Computed values

Compound, Space group, Theory, Net magnetic moment [μB/atom]
Ta3Ru2, P4/m, PBEsol, 0.00
Ge3SiO8, P2_1/c, r2SCANh, 0.00
Si2O3(CN2), R32, r2SCAN+rVV10, 0.00
SrAl2GeO6, P2_1/c, r2SCAN, 0.00
ZrRhSn, F-43m, r2SCAN, 0.00
CuBe18BSe20, I-42m, HSE06, 0.00
Ni2RhIr2, Cm, r2SCAN+rVV10, 0.00
Pt2SiS6, R-3, r2SCAN+rVV10, 0.00
Ba3Mn7O10, Pmmn, r2SCAN+U, 0.00
Zn3CoS4, P-43m, r2SCAN+rVV10, 0.00
TlYS2, P6_3/mmc, r2SCAN, 0.00
NiPd3Cu4, Im-3m, r2SCAN, 0.10